First-principles data

[r²SCAN] SnPt4PdP (space group P4/mmm): magnetic moment per atom = 0.00 μB/atom